Simulation summary

InNiRhHg in F-43m, no. 216 (with the lattice vectors of MgRhNiIn) was studied in PBEsol, where its lowest q = 0 optical phonon frequency ν_opt (minus sign if imaginary) equals 141.3 cm^-1.
Hf2NaN3 in P-3m1, no. 164 (+1% equibiaxial strain in (0001), other strain components zero) was studied in PBEsol, where its lowest q = 0 optical phonon frequency ν_opt (minus sign if imaginary) equals 69.26 cm^-1.
InMgZr2 in Cmmm, no. 65 was studied in PET-OMAD-S (machine-learned potential), where its lowest q = 0 optical phonon frequency ν_opt (minus sign if imaginary) equals 69.36 cm^-1.
Within PET-OMat-S (machine-learned potential), ZnMg2Si in Amm2, no. 38 is found to have a lowest q = 0 optical phonon frequency ν_opt (minus sign if imaginary) of 146.4 cm^-1.